First-principles data

beta-CdP2, point defect Ga_P by the study of a defect (r²SCAN, against HSE06's band edges) -> defect's formation energy in mid-gap, under the growth that favours it 1.86 eV, defect's formation energy in mid-gap on its cheapest site, under the growth that favours it 1.86 eV
cubic Dy3Sb5O12 (I-43m) by HSE (remark: 4f levels left out) -> calculated least direct gap 4.26 eV